Calculated properties

1. bare Mo(110) surface, reaction [C5H13O2Si]* + Mo(CO)6 → [C5H13O2Si]Mo(CO)5* + CO at a full inhibitor layer of trimethoxy(propyl)silane (bound by Si(nPr)(OMe)3 → SiC5H13O2* + CH2O* + ½ H2; 2.0 per nm²), cell footprint 1.54 nm², gas pressure set to 10 Pa: transition-state theory on rev-vdW-DF2//r²SCAN+rVV10 (remark: not checked against measurements; from a constrained structure, not a true saddle; the top may be a constrained point on the way into the layer; with estimated vibrations) log10 of the rate constant of the reaction from the adsorbed state in s⁻¹ (250 °C) 1.3, log10 of the reaction probability per collision (250 °C) -11.9
2. bare W(110) surface, reaction MoCp2H2 → MoH(C5H5)2* + H* (MoCp2H2 = bis(cyclopentadienyl)dihydridomolybdenum) at a full inhibitor layer of butanethiol (bound by BuSH → C4H9S* + ½ H2; 6.1 per nm²), cell footprint 1.48 nm², gas pressure set to 10 Pa: transition-state theory on optB88-vdW//r²SCAN+rVV10 (remark: not checked against measurements; from a constrained structure, not a true saddle; other bonds change too; the inhibitors move aside, over an unknown barrier; with estimated vibrations) log10 of the rate constant of the reaction from the adsorbed state in s⁻¹ (250 °C) -62.2